PBE+D3(BJ) predicts that trigonal AuSbPBr (P3m1, No. 156) (at a pressure of 2 GPa) (remark: doubtful) has a shortest bond length from Au to its first coordination sphere of 2.205 Å.